Formula; Space group; Case; measured; Method; Remark; Result
rock salt lanthanum phosphide; -; +1.5% biaxial strain in the (001) plane; -; PBE+D3(BJ); doubtful; density of states within about 0.2 eV of the Fermi level 0.105 states/eV per atom
W2AlN3; Immm; at 4 GPa; -; DFT-PBEsol; -; density of states within about 0.2 eV of the Fermi level 0.254 states/eV per atom
Si3Ge2Sn; P3m1; +2.4% biaxial strain in the (10-10) plane, other dimensions held; -; DFT-PBEsol; -; "density of states within about 0.2 eV of the Fermi level 0.096 states/eV per atom; energy relative to the unstrained cell 13.26 meV/atom; mean in-plane stress, positive in tension 3.740 GPa"
Cr; Im-3m; -; shear modulus 115 GPa (bcc, polycrystal), Young's modulus 279 GPa (293 K), C11 339.8 GPa (bcc, 298 K), C12 67.8 GPa (bcc, single crystal, 298 K, adiabatic); DFT-r2SCAN; -; "density of states within about 0.2 eV of the Fermi level 0.616 states/eV per atom; mean Fermi velocity 5.670 10⁵ m/s; shear modulus (Hill average) 131.7 GPa; Young's modulus (Hill average) 342.4 GPa; elastic constant C11 550.4 GPa; elastic constant C12 152.4 GPa"